- AlPtRhMn [F-43m], keeping the MnCoPtAl lattice: DFT (LDA) density of states within about 0.2 eV of the Fermi energy 0.503 states/eV per atom, mean Fermi speed 4.114 10⁵ m/s, spin polarization ratio near the Fermi energy -28.07 %, maximum atom-resolved spin moment 3.560 Bohr magnetons